[r2SCAN] wurtzite GaN (P63mc), B on Ga's site next to interstitial N, charge +3, Cs symmetry, local vibrational mode: the 6th highest of 13 (remark: may lie within the host's longitudinal optical band): isotopic shift Δν in the harmonic approximation (¹⁰B relative to ¹¹B at the B atom of the defect) = 0.9 cm-1, change in harmonic vibrational frequency upon ¹⁵N labeling of one ¹⁴N located 1.45 Å from the B of the defect = -4.2 cm-1
[r2SCAN] zinc blende aluminium arsenide, O_As-O_As, charge +2, C2v symmetry, local vibrational mode: the 3rd highest of 10 found about its light atoms, shared by the defect's O and O (remark: further local modes may be missing): harmonic isotopic frequency shift on replacing ¹⁶O with ¹⁸O at both O sites of the defect = -18.2 cm-1
[r2SCAN] 4H-carborundum (No. 186), Mg_Si-Fᵢ, 4H polytype, charge -1, C1 but nearly Cs symmetry, local vibrational mode: the highest of 6 found about its light atoms, mainly a stretch of C-F (remark: the structure changed as it relaxed; further local modes may be missing): harmonic isotopic frequency shift on replacing ²⁴Mg with ²⁶Mg at the defect's Mg site = -0.9 cm-1, ¹²C→¹³C isotope shift of the harmonic frequency for one C atom 1.43 Å from the defect's F = -15.8 cm-1
[r2SCAN] zinc blende gallium monoarsenide, O_As-Hᵢ, charge +2, Cs symmetry, local vibrational mode: the 5th highest of 5: Δω_harm (¹⁶O → ¹⁸O at the defect O) = -8.8 cm-1
[r2SCAN] 2H-tungsten(IV) sulfide, C_S-N_S, 2H polytype, at the measured lattice, charge -1, C3v symmetry, local vibrational mode: the highest of 4, 2-fold degenerate: ¹²C→¹³C isotope shift of the harmonic frequency for the defect's C atom = -28.5 cm-1
[r2SCAN] o-hafnium(IV) oxide (No. 29), C_O-Mg_Hf, charge -1, at a 3-fold site of O, C1 symmetry, local vibrational mode: the only one, mainly a stretch of O-C (remark: its lab check passed, but had no case like this): ¹²C→¹³C isotope shift of the harmonic frequency for the defect's C atom = -24.0 cm-1, harmonic wavenumber shift Δν for ¹⁸O-for-¹⁶O substitution at one oxygen atom 1.43 Å from the defect's carbon = -17.1 cm-1
[r2SCAN] zinc-blende InP (F-43m), Si on In's site next to a vacancy of In, charge -1, C1 symmetry, local vibrational mode: the highest of 7, mainly a stretch of P-Si (remark: a nearby empty level may soften the modes too much): change in harmonic wavenumber when the defect's silicon-28 atom is replaced by silicon-30 = -9.2 cm-1